Calculated properties

Q: What does PET-OMat-S (machine-learned potential) give for tetragonal Na-Pb compound NaPb5 (space group No. 113)?
A: The E_form is 0.04 eV per atom.